Formula & Symmetry & System & Method & Calculated E$_{g}$^dir [eV] \\
\hline
ordered Mg$_{0.25}$Cd$_{0.75}$Te & I$\bar{4}$2m, no. 121 & - & r²SCANh & 2.088 \\
Sc$_{3}$InAl$_{2}$N$_{6}$ & Amm2, no. 38 & in the unit cell of Sc$_{3}$InGa$_{2}$N$_{6}$ & DFT (r2SCAN) & 1.210 \\
SnGe$_{3}$Se$_{2}$Te$_{2}$ & R3m, no. 160 & uniaxially strained by -2.25% along [1$\bar{1}$00] & rev-vdW-DF2 & 0.446 \\
MgSn5Se6 & C2/m & +1.8% shear strain between [100] and [010] & DFT (r2SCAN) & 0.438 \\